According to r2SCAN with spin–orbit coupling, triclinic Ag$_2$SrSiSe$_3$S (P1, triclinic) has a r2SCAN gap with SOC of 0.68 eV.